Calculated properties

Formula & Symmetry & Case & Theory & Remark & Result \\
\hline
reaction in which the F⁻ anion in water splits the Si–N bond of Si(NH$_{2}$)-NH at one vertex of a Si$_{4}$(NH)$_{6}$ cage mimicking silicon nitride (all other vertices bearing H) & - & 3 additional explicit H₂O, etchant at 1 mol L⁻¹, associative reaction path & PBE0-D3(BJ)/SMD//B3LYP-D4 & this method missed its lab check; ωB97M-V's Si-N barriers are far below those from measured etch rates & Gibbs energy barrier at 25 °C (largest rise from the reactants or any minimum reached first) 55.2 kJ/mol; log10 of the Eyring rate per bond in s⁻¹ (25 °C, 1 mol/L of etchant) 3.1 \\
elementary step cyclo[CH$_{2}$CH$_{2}$CHCHCH]* → c-C5H6* + H* on the aluminum-terminated RuAl(100) surface & - & - & rev-vdW-DF2 & - & C-H distance in the transition state (breaking bond) 1.52 Å; magnitude of the transition state's imaginary frequency (rigid slab) 1258 cm-1; net Bader charge on the adsorbate in the transition state -1.32 e; zero-point correction to the forward barrier -0.17 eV \\
H interstitial in amorphous In-Ga-Zn-O (In:Ga:Zn = 5:1:6) & - & - & r²SCAN & a learned potential made the glass; not checked against measurements; the RPA puts such levels lower in energy; some of its traps are shallow in r2SCAN, and may ionise in a larger cell & standard deviation over sites of the transition level (+1/-1) 0.21 eV; standard deviation over sites of the transition level (+1/-1, after any downhill hop at each charge) 0.20 eV \\
ZnO & P6$_{3}$mc & I1-type BSF on (0001), ε$_{xx}$ = ε$_{yy}$ = −2%, with x and y in the plane & r²SCAN & not checked against measurements & fault energy 24.0 mJ/m² \\
free pair of neutral zirconium and osmium atoms & - & lowest electronic state found, relative to the separated-atom limit & scalar-relativistic PBE0 & not checked against measurements; lacks spin-orbit coupling, which matters here & interaction energy (1.1 Å apart) 131.8 eV; interaction energy (1.2 Å apart) 77.57 eV; interaction energy (1.3 Å apart) 44.10 eV; interaction energy (1.4 Å apart) 23.35 eV; interaction energy (1.5 Å apart) 10.61 eV; interaction energy (1.6 Å apart) 2.969 eV \\
gas-phase dissociation WCl5(NEtMe)⁺ → WCl5⁺ + NEtMe & - & - & ωB97M-V//ωB97X-D3(BJ) & not checked against measurements; the ion is at best metastable & dissociation energy at 0 K 2.08 eV \\
amorphous In-Ga-O with In:Ga = 3:1 & - & O atom (bonded to 2 In and 1 Ga at 1.93 to 2.16 Å), defect-free, melt-quenched sample 4 & LAK on r2SCAN geometries & such values missed their lab check; a learned potential made the glass & quadrupole coupling C_Q of ¹⁷O 3.30 MHz \\
Cl$_{2}$(ads) on clean Ir(111) & - & coverage 0.98 per nm², reacted: split into 2 × Cl (on Ir), 1 Cl-Cl bond opened & r2SCAN+rVV10 & - & nonlocal dispersion term of the adsorption energy -0.41 eV \\
gaseous GeH(NH2)3 & - & name: triaminogermane & binary-encounter-Bethe (BEB) theory on Hartree-Fock orbitals with an ωB97M-V threshold & not checked against measurements & peak total electron-impact ionization cross section 11.1 Å²; electron energy at the peak of the ionization cross section 76 eV \\
aqueous half-reaction [Cu(C6H4NO2)(H2O)4]⁺ + e⁻ ⇌ [Cu(C6H4NO2)(H2O)] + 3 H2O & - & ligand, in any protonation state: picolinate & ωB97M-V/SMD//B3LYP-D4 with 12 explicit outer waters & the method's mean absolute error on like measurements is 0.19 V & standard reduction potential vs SHE -0.05 V \\
reaction CN* → C* + N* on Si-terminated Mo$_{3}$Si(110) & - & - & harmonic transition-state theory on rev-vdW-DF2 & this method missed its lab check on barriers; the barrier may be too low, as DFT didn't follow the whole path & log10 of the forward rate constant in s⁻¹ (200 °C) 1.2; log10 of the forward rate constant in s⁻¹ (300 °C) 3.3; log10 of the forward rate constant in s⁻¹ (400 °C) 4.7; log10 of the backward rate constant in s⁻¹ (300 °C, per site at unit coverages) 6.5 \\
the gas-phase dissociative electron attachment e⁻ + IrI(CO)3 → Ir(CO)3 + I⁻ & - & - & B2GP-PLYP-D3(BJ)//ωB97X-D3(BJ) & not checked against measurements & thermochemical threshold energy at 0 K 0.18 eV \\